Simulation summary

AgCuAlF6 [P-31c]
functional: r2SCAN meta-GGA
m* of holes parallel to the (001) plane: 9.1 m0
c-axis hole effective mass: 6.5 m0

Pd14AuAl [Amm2]
functional: r2SCAN meta-GGA
D(E_F): 1.15 per eV per atom